Computed values

Task: estimate the r2SCANh result for Zr8PoO8Se7 (R3, rhombohedral).
Answer: calculated VBM–CBM gap 2.61 eV

Task: estimate the HSE result for CuIn15Sb8P8 (C2).
Answer: calculated VBM–CBM gap 0.00 eV

Q: What does HSE give for CuMg2AlSe4 (Pmn21, orthorhombic)?
A: The calculated VBM–CBM gap is 2.83 eV.

Task: estimate the HSE result for BaMn2O4 (Pbcm).
Answer: calculated VBM–CBM gap 4.06 eV